Calculated properties

- monoclinic ReMoS3Se [Cm], neutral S vacancy (V_S) (site 3 of 6), 24-atom supercell, referenced to the pure elements: r2SCAN+D3(BJ) defect formation energy 1.80 eV
- monoclinic HgCd4SeTe4 [Cm]: DFT (PBEsol) (remark: doubtful: it relaxed to a cell whose proportions differ from the given one's by over 8%) elastic constant C44 12.07 GPa, Poisson's ratio (Hill average) 0.355, longitudinal speed of sound in a polycrystal 3.126 km/s, transverse speed of sound in a polycrystal 1.480 km/s, elastic Debye temperature 154.6 K
- orthorhombic VTiO4 [Imm2], (0 1 0) facet, 7.5 Å slab: DFT (PBEsol) mean distance to the nearest neighbour 1.819 Å, distance between the film's outermost nuclei 6.125 Å, shortest distance between two atoms 1.726 Å
- cubic SnPdRhHf [F-43m], neutral antisite Sn on the Rh sublattice (Sn_Rh), 32-atom simulation cell: DFT (PBEsol) density of states within about 0.4 eV of the Fermi level 0.496 states/eV per atom
- trigonal SnSi7Ge8 [P3m1], neutral antisite Sn on the Si sublattice (Sn_Si) (site 1 of 3), 32-atom supercell, referenced to the pure elements: HSE06 hybrid DFT (remark: doubtful: it includes the strain energy of another functional's geometry) defect formation energy 0.28 eV
- monoclinic Cr2Ag2SiS6 [C2/m], (0 1 0) facet, 5.1 Å slab: DFT (PBEsol) (remark: not the ground state) work function 4.89 eV
- orthorhombic Ag3Cu2Sc [Imm2]: PET-MAD-S 1.6 (machine-learned potential) (remark: doubtful: the cell and its end members may not have kept one structure) energy of mixing from ScCu5 and ScAg5 in the F-43m structure 3.600 meV/atom
- orthorhombic AuRa2O3 [Immm], (0 0 1) facet, 6.7 Å slab: HSE06 hybrid DFT (remark: doubtful: it includes the strain energy of another functional's geometry) surface energy 0.47 J/m2
- tetragonal ZrY14La [P4/mmm]: r2SCAN meta-GGA lattice constant a 7.195 Å, lattice constant c 10.05 Å
- rhombohedral SnIn2SrO6 [R-3], (11-20) facet, 11.1 Å slab: r2SCAN meta-GGA surface energy 1.15 J/m2
- tetragonal Mo4W2Nb [I4mm], (1 0 0) facet, 6.3 Å slab: r2SCAN meta-GGA (remark: doubtful: the cells may differ in a second way, such as a distortion that only some of them made, so their differences needn't come from the stated change) density of states within about 0.2 eV of the Fermi level 0.954 states/eV per atom
- rhombohedral Ag3Sc2Mg2 [R-3m], (0001) facet, 21.3 Å slab: OFR2 density of states within about 0.2 eV of the Fermi level 0.641 states/eV per atom
- tetragonal Ga3Rh [P42/mnm], (1 0 0) facet, 6.5 Å slab: DFT (PBEsol) surface energy 1.56 J/m2
- SrSeO3 [P21/m], (100) surface, 12.6 Å film: DFT-LDA electron affinity 1.65 eV
- trigonal NbTa2Hf3N6 [P3m1], neutral Hf vacancy (V_Hf) (site 2 of 3), 48-atom simulation cell: DFT (PBEsol) density of states within about 0.4 eV of the Fermi level 0.295 states/eV per atom
- trigonal HfSiC2 [P3m1], neutral antisite Si on the Hf sublattice (Si_Hf) (site 3 of 4), 48-atom supercell, referenced to the pure elements: r2SCAN meta-GGA defect formation energy 0.72 eV
- monoclinic Zn3Pt [C2/m], neutral antisite Pt on the Zn sublattice (Pt_Zn) (site 3 of 3), 32-atom simulation cell: r2SCAN meta-GGA mean outward shift of the defect site's first shell of neighbours 0.012 Å, largest shift of a host atom 0.112 Å
- hexagonal Ru7Mo [P-6m2], (11-20) facet, 4.1 Å slab: HSE06 hybrid DFT (remark: doubtful: it includes the strain energy of another functional's geometry) surface energy 3.21 J/m2
- tetragonal Cr8Mo [I4/mmm], (1 0 1) facet, 10.8 Å slab: DFT (PBEsol) density of states within about 0.2 eV of the Fermi level 0.969 states/eV per atom
- rhombohedral FeLa2LiO6 [R-3], Y substituting for La (Y_La), 1 in every 8 substituted: DFT (PBEsol) (remark: not the ground state) net spin moment of the cell 12 μB, largest spin moment on one atom 2.226 μB
- monoclinic NbHfLaN3 [P21/m], neutral antisite Hf on the Nb sublattice (Hf_Nb), 24-atom simulation cell: r2SCAN meta-GGA mean outward shift of the defect site's first shell of neighbours -0.012 Å, largest shift of a host atom 0.075 Å
- TiAu4 [I4/m]: HSE06 hybrid DFT theoretical band gap 0.00 eV
- TaW5Mo [Fmm2]: r2SCAN+SOC (remark: doubtful: it includes the strain energy of another functional's geometry) energy of formation -0.03 eV/atom
- ZrIrPt2 [P4/mmm], Nb substituting for Zr, 1 in 8: HSE06 hybrid DFT density of states within about 0.4 eV of the Fermi level 0.418 states/eV per atom